Simulation summary

Calculations on B on Si's site in 4H-SiC (P63mc) (4H polytype, charge 0, spin 1/2, on the hexagonal site of Si, about Cs symmetry, nucleus: C with 1 B at 1.66 Å and 3 Si at 1.90 to 1.92 Å, 3.14 Å from the atom with the most spin) with DFT-HSE06 yield an A$_{iso}$(¹³C) of 7.54 MHz, a ¹³C anisotropic hyperfine parameter b (A∥ = a + 2b) of 3.78 MHz, a N↑ − N↓ in the atom's Voronoi cell of 0.032 electrons, a s-projected spin magnetization within the atom's PAW sphere of 0.002 electrons and a p-projected spin magnetization within the atom's PAW sphere of 0.019 electrons.